## single carbon adatom on a bare GaN(10-10) surface
r²SCAN+rVV10 results
remark: this method missed its lab check on barriers; the adatom is metastable, as it's lower once it enters or rearranges the surface
hopping barrier along the easiest diffusion direction: 2.778 eV
hopping diffusion barrier along the second easiest direction: 2.939 eV